Simulation summary

Task: estimate the PET-OMat-S (machine-learned potential) result for NCl (space group F$\bar{4}$3m) (remark: doubtful: it includes the strain energy of another functional's geometry).
Answer: structural energy difference relative to the P$\bar{1}$ form 2636 meV/atom

Task: estimate the r2SCAN+rVV10+SOC result for CsHg (space group Pm-3m) (remark: doubtful).
Answer: structural energy difference relative to the P$\bar{1}$ form 49.19 meV/atom

Q: What does SOGGA11 give for MnZnF$_4$ (space group C2/c) (remark: doubtful: it includes the strain energy of another functional's geometry)?
A: The structural energy difference relative to the P$\bar{1}$ form is 73.09 meV/atom.